DFT-LDA predicts that Ga substituting for Sn in UAu2Sn (space group R-3m) (1 in 8) (remark: doubtful: it includes the strain energy of another functional's geometry) has a substitution energy of 0.2 eV. BEEF-vdW gives MgPt2AlGa intermetallic (space group Fmm2, orthorhombic) (remark: doubtful: it includes the strain energy of another functional's geometry) a formation energy of -0.7 eV per atom. r2SCAN0 predicts that an I-on-Br substitution in BrCl5Cs2Ge (space group I4mm, tetragonal) (1 in 4) (remark: doubtful) has a calculated widest gap near the Fermi level of 3.522 eV. HISS predicts that the ordered GaAs0.6Sb0.4 (100) surface (space group I-4m2, tetragonal) (4.1 Å film) has a surface energy of 0.5 J/m². HSE12s predicts that a Re-on-W substitution in TiW3 intermetallic (space group R-3m, rhombohedral) (1 in 24) has a density of states within about 0.4 eV of the Fermi level of 0.617 states/eV per atom. r²SCAN predicts that a B-on-N substitution (site 1 of 5) in CCr3N5Ti3 (space group P3m1, trigonal) (1 in 20) (remark: not the ground state; doubtful) has a net spin moment of the cell of 32.22 μB. r²SCAN predicts that Cr2GaN (space group R3m) has a magnetic moment of 1.1 μB per atom. PET-OMat-S (machine-learned potential) predicts that Sc6Zr2Ag intermetallic (space group P-62m, hexagonal) has a formation energy of -0.1 eV per atom. GGA-PBEsol gives the palladium gallium tin germanide Pd8Ga6SnGe (space group R3, rhombohedral) a volume of 15 Å³ per atom. HISS gives the (100) surface of InAl2N3 (space group Imm2) (9.6 Å film) an electron affinity of 3.2 eV. vdW-DF-C09 predicts that a neutral La monovacancy in La2Ir4AlSn3 intermetallic (space group P-4m2, tetragonal) (30-atom cell) has a density of states within about 0.4 eV of the Fermi level of 0.606 states/eV per atom. HSE06+D3(BJ) predicts that a sheet of V3S2 (space group I4/mmm) (2 layers) has a density of states within about 0.2 eV of the Fermi level of 0.519 states/eV per atom. HSE gives Pd6Sn2Si (space group P-62m) a calculated band gap of 0.0 eV. rev-vdW-DF2 predicts that a (100) film of NbMo2Al8 (about 14 Å thick (on the ordered crystal's own axes)) has a density of states within about 0.2 eV of the Fermi level of 0.418 states/eV per atom. DFT-LDA gives neutral Rh on the Pt site in Mg5Rh2Pt intermetallic (space group Pbam, orthorhombic) (32-atom cell, from the pure elements) (remark: doubtful: it includes the strain energy of another functional's geometry) a formation energy of 0.8 eV. rVV10 predicts that a sheet of NbTi2Sn2S10 (space group C2/m) (1 layer) has a cleavage energy of 0.4 J/m².